2H-GaP(10-10) surface, thickness t = 13.3 Å by SevenNet-0 (machine-learned potential) => surface energy 0.63 J m-2; vs experiment: GaP (F-43m): surface energy = 2.6 J/m² (single crystal, (100) face, indentation bend fracture)
In4Al2B2Sb7As in #38 by DFT-HSE06 (remark: doubtful: it includes the strain energy of another functional's geometry) => formation energy referenced to the Pmm2 phases of In2AlBSb4 and In2AlBAs4 -7.334 meV/atom
Fe2B in #140 by DFT-PBEsol => a 4.984 angstrom, unit-cell parameter c 4.156 angstrom; vs experiment: a = 5.109, c = 4.249 Å
Al2AsSb in P3m1, (11-20) surface, 10.4 Å film by DFT-r2SCAN => mean NN distance 2.492 angstrom, film thickness (nucleus to nucleus) 9.192 angstrom, shortest interatomic distance 2.400 angstrom
MoP in P3m1, Te substituting for P, under -0.8% of biaxial strain in the (0001) plane, 1 in 18 by PET-MAD-S 1.6 (machine-learned potential) => substitution energy E_sub 3.27 eV
Ge5Si9 in #44 by GFN1-xTB (tight binding) => bulk modulus B 80 GPa
Ir2ZnSi2 in #164 by WC => DOS near EF (about ±0.2 eV) 0.315 states/eV per atom
LuIn3(111) surface in #221, thickness t = 7.7 Å by DFT (LDA) (remark: doubtful) => DOS near EF (about ±0.2 eV) 0.560 states/eV per atom